Computed values

* Y2Zr2O7 on top of GaN: r²SCAN with hybrid band edges (remark: a learned potential made the glass) VBO (barrier for holes) 1.178 eV
* Sc2O3 on top of Si(001): r²SCAN with dielectric-dependent hybrid r²SCAN band edges (remark: a learned potential made the glass; this method failed its lab check) VBO (barrier for holes) 3.26 eV, internal photoemission threshold 2.77 eV